Simulation summary

According to r2SCAN meta-GGA, Cu2AuSn4 (R-3m) has a colour CIELAB (L*) of 91, a colour CIELAB (a*) of -2, a colour CIELAB (b*) of 1 and a colour CIELAB (C*) of 2.
According to r2SCAN+U+rVV10, V6O5F19 (Cm) has an elastic constant (C46) of 0.6 GPa.